Crystal  Symmetry  Method  Remark  Result
CuGaS2  Pmc21  r²SCAN  -  energy to give off solid S 1.25 eV per atom; mass that the first step gives off as S 21.7 %
Na2ZrS3  P21/m  rev-vdW-DF2  the crystal is unstable  energy to give off solid S 2.22 eV per atom
RbLuS2  R-3m  r²SCAN  -  energy to give off solid S 4.21 eV per atom; mass that the first step gives off as S 19.8 %
RbCu2VS4  Ama2  r2SCAN+rVV10  -  energy to give off solid S 1.06 eV per atom; mass that the first step gives off as S 10.9 %
TlScS2  P63/mmc  r2SCAN+rVV10  -  energy to give off solid S 1.79 eV per atom; mass that the first step gives off as S 5.1 %
NaLa5S8  I-4  r²SCAN  -  energy to give off solid S 2.85 eV per atom; mass that the first step gives off as S 6.6 %
K2LiVS4  Fddd  r2SCAN+rVV10  -  energy to give off solid S 0.44 eV per atom; mass that the first step gives off as S 4.9 %